{"compound": "Mn2CuAl3", "space_group": "Cmmm", "system": "(131) surface plane", "method": "r²SCAN", "specific surface energy [J m⁻²]": 1.49}
{"compound": "Sc2Rh3In", "space_group": "P-3m1", "system": "(11-21) surface plane", "method": "r²SCAN", "specific surface energy [J m⁻²]": 1.81}
{"compound": "TlPO4", "space_group": "Cmcm", "system": "(010) surface plane", "method": "r2SCAN+rVV10", "specific surface energy [J m⁻²]": 1.03}
{"compound": "CsSn6Te8", "space_group": "Immm", "system": "(010) surface", "method": "r2SCAN+rVV10", "specific surface energy [J m⁻²]": 0.35}